First-principles data

A hafnium atom occupying a tantalum lattice site (Hf(Ta)) (site 2 of 2) in ordered Na0.5Li0.5TaO3 [R3] (1 in every 8 substituted) was studied in PBE, where its largest spin moment on one atom equals 0.116 μB. ordered W0.5Mo0.5VO5 [P-4] was studied in PBE, where its largest spin moment on one atom equals 0.899 μB. Within LAK, KRbCrF6 [F-43m] is found to have a largest spin moment on one atom of 2.075 μB and an energy of mixing from Rb2CrF6 and K2CrF6 in the Fm-3m structure of 5.526 meV/atom. A free-standing 2D crystal of VCr2Se2Te4 [C2/m] (1 layer thick) was studied in rVV10, where its largest spin moment on one atom equals 2.493 μB. the rutile-type cobalt(II) fluoride (001) surface (film thickness 8.0 Å) was studied in PBEsol, where its largest spin moment on one atom equals 2.653 μB. Cs3CoF6 [Fm-3m] was studied in r2SCAN (remark: not the ground state), where its largest spin moment on one atom equals 3.116 μB. A bismuth atom occupying a magnesium lattice site (Bi(Mg)) in cubic perovskite potassium magnesium fluoride (25% Bi-doped) was studied in PBEsol (remark: doubtful), where its largest spin moment on one atom equals 0.135 μB. the Tl2VCS (11-20) surface [P-6m2] (film thickness 6.9 Å) was studied in r2SCAN, where its largest spin moment on one atom equals 1.023 μB. A free-standing 2D crystal of vanadium tetrafluoride was studied in LDA, where its largest spin moment on one atom equals 0.959 μB. Within r2SCAN, the neutral barium vacancy (V(Ba)) (site 2 of 2) in Ba3ZrTi2O9 [Cmm2] (simulation box of 30 atoms) is found to have a largest spin moment on one atom of 0.209 μB. A neutral H interstitial in hexagonal La2O2S [P-3m1] (30-atom cell) was studied in PBEsol (remark: doubtful), where its largest spin moment on one atom equals 0.466 μB. Within HSEsol, TiHf2NbO8 [C2/m] is found to have a largest spin moment on one atom of 0.663 μB. calcite-type iron borate [R-3c] was studied in mBJ, where its largest spin moment on one atom equals 4.158 μB. In experiments on it, the ordered moment is 4.7 μB (for Fe, 77 K). Within PBEsol, the gadolinium monosulfide (110) surface [Fm-3m] (film thickness 7.8 Å) (remark: not the ground state) is found to have a largest spin moment on one atom of 6.825 μB. The neutral indium vacancy (V(In)) in In2Ga5P7 [Imm2] (simulation box of 28 atoms) was studied in PBEsol+D3(BJ), where its largest spin moment on one atom equals 0.197 μB. NbTiO4 [P4/mmm] was studied in r2SCAN, where its largest spin moment on one atom equals 0.505 μB. the α-Sr2VO4 (001) surface [I4/mmm] (film thickness 12.6 Å) was studied in HSE06, where its largest spin moment on one atom equals 0.805 μB. Within rev-vdW-DF2, LaSc2RuO6 [R3] is found to have a largest spin moment on one atom of 0.793 μB. A neutral Sn vacancy (4-fold site) in spinel Sn3N4 [Fd-3m] (28-atom cell) was studied in r2SCAN (remark: doubtful), where its largest spin moment on one atom equals 0.584 μB. Si12CN15 [P-6] was studied in PBEsol, where its largest spin moment on one atom equals 0.349 μB. GdScO3 [P-3m1] was studied in B3LYP, where its largest spin moment on one atom equals 6.809 μB. ordered PbBiFeZr0.5Ti0.5O6 [C2] was studied in mBJ (remark: not the ground state), where its largest spin moment on one atom equals 4.065 μB. A free-standing 2D crystal of NiClI [R3m] (1 layer thick) was studied in LDA (VWN)+U, where its largest spin moment on one atom equals 1.609 μB. Within WC, nickel oxide [R-3m] is found to have a largest spin moment on one atom of 1.323 μB. Measurements on it find an ordered moment of 1.8 μB (NaCl type, rhombohedrally distorted, for Ni).